compound & system & theory & remark & result \\
\hline
GaP (F-43m) with C on 1.56% of the P sites (3.9×10²⁰ cm⁻³) & periodic array of neutral dopants, at the undoped r2SCAN lattice & r2SCAN & not checked against measurements & change in the Fermi level's distance below the VBM on including SOC (rigid bands of the undoped host holding as many holes) 0.026 eV \\
α-GaN & As(N)-Li(Ga), charge -1, spin 1/2, about C3v symmetry, nucleus: Ga with 4 N at 1.96 to 1.97 Å, 3.49 Å from the atom with the most spin & PBEsol on HSE06 geometries & - & e²qQ/h for ⁶⁹Ga 5.29 MHz; integrated spin magnetization in the atom's Voronoi volume 0.005 electrons \\